Si, interstitial Re (Re_{i}), charge -1, spin 1, about Td symmetry, nucleus: Re with 10 Si at 2.46 to 2.71 Å, part of the defect and with the most spin
functional: r²SCAN on HSE06 geometries
remark: transition-metal guests' couplings missed their lab check; sensitive to the k-mesh; the orbital term is left out, and may be large
axial ¹⁸⁷Re hyperfine coupling b (A∥ = a + 2b): 0.00 MHz